DFT results

Sc6TeS4 (C2/m) by PBEsol => volume per atom 19.3 A^3/atom
V2Rh3 (I4/mmm) by MACE-MPA-0 (machine-learned potential) => Voigt–Reuss–Hill shear modulus 87.93 GPa, E_VRH 231.2 GPa, c11 357.4 GPa, c12 81.81 GPa, c13 167.9 GPa, c33 330.2 GPa
BaCrO4 (I41/a) by LDA (remark: doubtful: the result may have an error that comes from the set-up or the analysis) => effective mass of electrons 2.35 m_e
Re3Ge (Pm-3n) by r2SCAN => enthalpy of formation 0.51 eV atom⁻¹
N2NbY (P3m1), ordered, space group P3m1, 25% unlike pairs by r2SCAN => density of states within about 0.4 eV of the Fermi energy 0.192 states/eV per atom, relative energy vs. P63/mmc ordering 153.8 meV/atom
AgCd2GaSe4 (Cm) by AM05 => volume per atom 26.6 A^3/atom
Ru (Im-3m) by r2SCAN => mass density 12.00 g/cm^3, mean nearest-neighbour (NN) spacing 2.629 Å, unit-cell edge length a 3.035 Å, shortest distance between ruthenium and a neighbouring atom 2.629 Å [experiment: Ru (P63/mmc): density = 12.2 g/cm³ (at STP)]
TaGe2 (Pnma), on the lattice of MoGe2 by HSE12 => computed band gap 0.00 eV [experiment: unstrained TaGe2 (phase not stated): band gap = 0 eV (metallic, no gap)]